Simulation summary

Task: estimate the HSE06 ΔSCF on r²SCAN geometries result for a Ga atom (with a share of the trapped electrons; neighbours O at 1.94, 1.94 and 1.96 Å; nearest metal Zn at 2.44 Å; 1.39 Å from the defect) at an O vacancy (charge 0; the missing O was bonded to 1 Ga and 2 Zn; nearest metals Ga at 1.4 Å, Zn at 1.8 Å, Zn at 1.9 Å, Ga at 2.9 Å and Ga at 3.0 Å) in InGaZnO₄ quenched into the amorphous state at 3 K ps⁻¹ (remark: not checked against measurements; a learned potential made the glass).
Answer: core-electron binding energy shift ΔCEBE of Ga 2p from the Ga mean in the defect-free film -0.63 eV